* MnHf(BO3)2 (R-3): r2SCAN+U largest atom-resolved magnetic moment 4.34 Bohr magnetons, magnetisation μ_0M 0.00 T, min(E_non-FM) − E_FM -1 meV per magnetic atom
* Fe2Al9 (P21/c, No. 14): DFT-r2SCAN (remark: the magnetic order is undecided) largest atom-resolved magnetic moment 0.44 Bohr magnetons, magnetisation μ_0M 0.06 T, Fermi-level spin polarization magnitude 18 %, min(E_non-FM) − E_FM 4 meV per magnetic atom
* CoAgAs (P21/m, No. 11): r2SCAN+rVV10 largest atom-resolved magnetic moment 0.40 Bohr magnetons, magnetisation μ_0M 0.06 T, Fermi-level spin polarization magnitude 26 %
* Co2Zn3 (I4/mmm, No. 139): r2SCAN+rVV10 largest atom-resolved magnetic moment 1.56 Bohr magnetons, magnetisation μ_0M 0.56 T, Fermi-level spin polarization magnitude 5 %, min(E_non-FM) − E_FM 11 meV per magnetic atom
* ScW2N5 (P-3, No. 147): DFT-r2SCAN (remark: the magnetic order is undecided) largest atom-resolved magnetic moment 0.19 Bohr magnetons, magnetisation μ_0M 0.04 T, Fermi-level spin polarization magnitude 30 %, min(E_non-FM) − E_FM 0.0 meV per magnetic atom
* BaAu2NbS4 (Cm, No. 8): DFT-r2SCAN largest atom-resolved magnetic moment 0.24 Bohr magnetons, magnetisation μ_0M 0.00 T, Fermi-level spin polarization magnitude 12 %
* Mg2CrO3(OH)2 (Pbcm, No. 57): r2SCAN+rVV10 largest atom-resolved magnetic moment 1.38 Bohr magnetons, magnetisation μ_0M 0.00 T
* Mn2Au2O5 (P-3m1, No. 164): r2SCAN+U (remark: the magnetic order is undecided) largest atom-resolved magnetic moment 2.87 Bohr magnetons, magnetisation μ_0M 0.16 T, Fermi-level spin polarization magnitude 23 %, min(E_non-FM) − E_FM -3 meV per magnetic atom
* Co2RhSb3 (P-6m2, No. 187): r2SCAN+rVV10 largest atom-resolved magnetic moment 0.73 Bohr magnetons, magnetisation μ_0M 0.00 T, Fermi-level spin polarization magnitude 0.00 %, min(E_non-FM) − E_FM -9 meV per magnetic atom
* Mo2TcNi3Si3 (Pnma, No. 62): DFT-r2SCAN (remark: the magnetic order is undecided) largest atom-resolved magnetic moment 0.27 Bohr magnetons, magnetisation μ_0M 0.00 T, Fermi-level spin polarization magnitude 0.00 %, min(E_non-FM) − E_FM -3 meV per magnetic atom
* GeVO4 (P-1, No. 2): r2SCAN+U largest atom-resolved magnetic moment 0.79 Bohr magnetons, magnetisation μ_0M 0.00 T, min(E_non-FM) − E_FM -3 meV per magnetic atom
* Ti6Fe7Zn5 (P63/mmc, No. 194): DFT-r2SCAN largest atom-resolved magnetic moment 2.66 Bohr magnetons, magnetisation μ_0M 0.41 T, Fermi-level spin polarization magnitude 8 %